According to DFT-r2SCAN, La2Si3O9 [C2/m] has a bulk elastic modulus of 169 GPa. According to DFT-r2SCAN, La8Rh3IrAu4 [R-3m] has a bulk elastic modulus of 64 GPa.